Q: What does SevenNet-l3i5 (machine-learned potential) give for tetragonal Ti₃Rh₅ in P4/mmm, tetragonal (remark: doubtful: it relaxed to a cell whose proportions differ from the given one's by over 8%)?
A: The formation energy is -0.73 eV per atom.

Q: What does r2SCAN give for cubic Ag₃Cd in Pm3̄m, cubic?
A: The formation energy is -0.05 eV per atom.